Simulation summary

MgHf2C (space group P63/mmc) by r²SCAN-L → density of states within about 0.2 eV of the Fermi energy 0.614 states/eV per atom
trigonal Sn<sub>2</sub>Ge<sub>3</sub>C (space group P3m1), +2.4% biaxial strain parallel to (10-10) by PBEsol → atomic volume 23.0 Å³/atom
rhombohedral ordered In<sub>0.6</sub>Ga<sub>0.4</sub>As<sub>0.8</sub>P<sub>0.2</sub> (space group R3m) by PBEsol → arithmetic mean of the Voigt and Reuss shear moduli 32.11 GPa, VRH-averaged elastic modulus E 82.07 GPa, c<sub>11</sub> 108.6 GPa, c<sub>12</sub> 39.89 GPa, c<sub>13</sub> 34.01 GPa, c<sub>33</sub> 121.5 GPa
cuprite dicopper oxide by LDA (remark: doubtful: it includes the strain energy of another functional's geometry) → heat of formation -0.48 eV/atom; vs observed: formation enthalpy -168.6 kJ/mol, or -0.5825 eV/atom (cubic)
TaOBr2I (space group C2/m) by HSE06+D3(BJ) → incompressibility 29 GPa
tetragonal ordered Cs<sub>0.5</sub>K<sub>0.5</sub>NaTe (space group P4mm), -1.2% biaxial strain parallel to (110) by r²SCAN → frequency of the lowest Γ-point optical mode (negative values denote imaginary frequencies) 50.60 cm⁻¹
CsIn2ClBr2 (space group I4/mmm) by DD-PBE0 → calculated energy band gap 3.41 eV
BaGeSb (space group P-6m2), on the lattice of BaGeAs by r²SCAN → mean distance to the closest neighbouring atom 2.956 Å, average nearest-neighbor distance at the 3-coordinate Sb site 2.649 Å
cubic ordered Cd<sub>0.75</sub>Zn<sub>0.25</sub>S (space group P-43m), at 1.5 GPa by HSE06 → calculated energy band gap 2.23 eV
monoclinic PbGe<sub>3</sub>O<sub>8</sub> (space group P2/m) by PBEsol → electron effective mass m* 0.22 m_0
tetragonal ordered Ge<sub>0.25</sub>Si<sub>0.75</sub>O<sub>2</sub> (space group P-4) by PBEsol → frequency of the lowest Γ-point optical mode (negative values denote imaginary frequencies) 36.35 cm⁻¹
monoclinic ordered Mg<sub>0.75</sub>Zn<sub>0.25</sub>Se<sub>0.75</sub>Te<sub>0.25</sub> (space group Cm) by HSE06 → mean interatomic distance between zinc and its 4 nearest neighbouring atoms 2.549 Å, mean interatomic distance between magnesium and its 4 nearest neighbouring atoms 2.627 Å